Simulation summary

1. InBi₃S₆ (No. 36), substitutional phosphorus on the sulfur site (site 1 of 4), 1 out of 24: DD-r2SCANH calculated gap between filled and empty levels 0.986 eV, net spin moment of the cell 1 μB, largest spin moment on one atom 0.452 μB
2. CoRuMnV (No. 216): r²SCAN volume 12.8 Å³/atom
3. NiRu₃Mo₂ (No. 156): PET-OMat-S (machine-learned potential) lowest optical phonon at the zone centre (negative if imaginary) 65.89 cm⁻¹
4. GaZn₃ScO₆ (No. 160), neutral gallium-on-zinc antisite (site 3 of 3), periodic cell with 33 atoms: PBEsol calculated widest gap near the Fermi level 1.413 eV, calculated gap between filled and empty levels 0.000 eV
5. SnCuRhTi (No. 216): TPSSh (remark: doubtful) calculated widest gap near the Fermi level 0.381 eV, calculated gap between filled and empty levels 0.381 eV
6. K2S2O5 (P21/m), (010) surface, 12.3 Å film: PBEsol ionization potential 5.68 eV
7. V₅S₄ (No. 87), (1 0 1)-oriented surface, 11.8 Å thick film: r²SCAN surface energy 1.62 J/m2
8. titanite-type TaAlCaO₅, substitutional germanium on the aluminum site, 1 out of 4: r²SCAN lattice constant a 6.749 Å, lattice constant b 8.962 Å, lattice constant c 7.393 Å, mean distance from the doped site to its 4 nearest neighbours 1.760 Å, change in volume per atom 0.710 %
9. NiRuSi (No. 156): r2SCAN+rVV10 density of states within about 0.4 eV of the Fermi level 0.562 states/eV per atom
10. SnGaPt₄ (No. 123), (1 0 1)-oriented surface, 13.7 Å thick film: PBEsol surface energy 1.22 J/m2
11. γ-Y2Si2O7 (P21/c), In substituting for Si, 1 in 8: LDA (remark: doubtful: it includes the strain energy of another functional's geometry) substitution energy 7.81 eV
12. PdLaSi (No. 194): PBEsol bulk modulus 99 GPa
13. Sn₃SiGe (No. 44): HSE06 calculated band gap 0.00 eV
14. Au₃RhCa₄ (No. 166): MACE-MPA-0 (machine-learned potential) (remark: without LO-TO splitting) highest zone-center phonon 193 cm-1
15. BeK₄As₂ (No. 166), neutral missing beryllium atom, periodic cell with 49 atoms: DD-RSH-CAM (remark: doubtful) calculated widest gap near the Fermi level 1.599 eV
16. Zn3Cd3S2SeTe3 (Cm): r²SCAN formation energy -0.67 eV/atom
17. Mo₄Ta₃ (No. 139), (0 0 1)-oriented surface, 11.2 Å thick film: EAM (force field) surface energy 2.34 J/m2
18. Sr₃BaN₂FBr (No. 10): WC calculated band gap 1.61 eV
19. Sn₂NbS₆ (No. 148), neutral native tin interstitial, periodic cell with 36 atoms: vdW-DF density of states within about 0.4 eV of the Fermi level 0.281 states/eV per atom
20. NiPtO₂, slab cut parallel to the (112̄0) plane, thickness t ≈ 7 Å (ordered-cell indices), Cr substitution at the outermost Ni sites: PBEsol work function 4.16 eV
21. Ni₈Pt₃Mn (No. 10): PBEsol density of states within about 0.4 eV of the Fermi level 1.424 states/eV per atom, spin polarisation near the Fermi level -30.79 %, largest spin moment on one atom 3.171 μB
22. InAl3PAs3 (P3m1): r²SCAN volume 23.6 Å³/atom
23. SnTa₂O₆ (No. 12), (1 1 0)-oriented surface, 14.1 Å thick film: OFR2 (remark: doubtful: it includes the strain energy of another functional's geometry) surface energy 0.57 J/m2
24. Mo₂NbTi (No. 225): PBEsol bulk modulus 210 GPa